Computed values

Q: What does r2SCAN give for B on Ga's site next to interstitial F in wurtzite GaN in P63mc (charge -1, C3v symmetry, local vibrational mode: the 2nd highest of 7)?
A: The fractional contribution to the kinetic energy of the mode from one nitrogen atom located 2.16 Å from the defect fluorine is 0.27, the fractional contribution of the defect's fluorine atom to the kinetic energy of the mode is 0.16, the fraction of the mode's kinetic energy on an N atom 1.63 Å from the defect's B (larger fraction of 2 such atoms) is 0.12, the fractional contribution to the kinetic energy of the mode from one nitrogen atom located 1.62 Å from the defect boron is 0.12, the fraction of the mode's kinetic energy on an N atom 1.63 Å from the defect's B (smaller fraction of 2 such atoms) is 0.11 and the fractional contribution of the defect's boron atom to the kinetic energy of the mode is 0.10.

Q: What does r2SCAN give for the N–Ga complex (NO–GaAl) in α-Al2O3 in #167 (charge -1, C1 symmetry, local vibrational mode: the only one)?
A: The fractional contribution of the defect's nitrogen atom to the kinetic energy of the mode is 0.78, the fractional contribution to the kinetic energy of the mode from one aluminum atom located 1.82 Å from the defect nitrogen is 0.06, the kinetic energy fraction of the mode localized on a Ga neighbor at 1.83 Å from the defect N is 0.02 and the inclination to the c axis of the motion of the nitrogen atom in the defect is 49 degrees.

Q: What does r2SCAN give for the C–Ti complex (C_i–Ti_Si) in 4H-SiC in #186 (4H polytype, charge -1, Cs symmetry, local vibrational mode: the highest of 3, an asymmetric C-C-Si stretch)?
A: The fractional contribution of the defect's carbon atom to the kinetic energy of the mode is 0.62, the proportion of the vibrational mode's kinetic energy localised on one carbon atom 1.38 Å from the defect's carbon is 0.34, the kinetic energy fraction of the mode localized on a Si neighbor at 1.71 Å from the defect C is 0.03 and the inclination to the c axis of the motion of the carbon atom in the defect is 79 degrees.

Task: estimate the r2SCAN result for the H–vacancy complex (H_i–V_O) in bromellite (BeO) (charge -1, Cs symmetry, local vibrational mode: the 3rd highest of 3).
Answer: fractional contribution of the defect's hydrogen atom to the kinetic energy of the mode 0.92 and inclination to the c axis of the motion of the hydrogen atom in the defect 4 degrees

Task: estimate the r2SCAN result for the Si–Nb complex (SiZr–NbZr) in monoclinic ZrO2 (charge 0, C1 symmetry, local vibrational mode: the highest of 2, mainly a stretch of O-Si).
Answer: fractional contribution to the kinetic energy of the mode from one oxygen atom located 1.64 Å from the defect silicon 0.72, fractional contribution of the defect's silicon atom to the kinetic energy of the mode 0.20 and fractional contribution to the kinetic energy of the mode from one oxygen atom located 1.72 Å from the defect silicon 0.04